Simulation summary

## TaCr2 in Fd-3m, Nb substituting for Cr, 1 in 16
optB86b-vdW results
remark: doubtful: it includes the strain energy of another functional's geometry
energy of substitution: 0.8 eV

## In<sub>5</sub>AlAs<sub>6</sub> in C2, substitutional gallium impurity at the aluminum site (Ga<sub>Al</sub>), 1 in every 4 substituted
r2SCAN+D3(BJ) results
remark: doubtful: it includes the strain energy of another functional's geometry
energy of substitution: 0.4 eV

## Be2Sn2P3As in C2, Si substituting for Sn, 1 in 12
LDA results
remark: doubtful: it includes the strain energy of another functional's geometry
energy of substitution: -0.3 eV

## ZrSnS<sub>4</sub> in P2<sub>1</sub>, substitutional scandium impurity at the zirconium site (Sc<sub>Zr</sub>), 1 in every 4 substituted
SG4 results
energy of substitution: 0.7 eV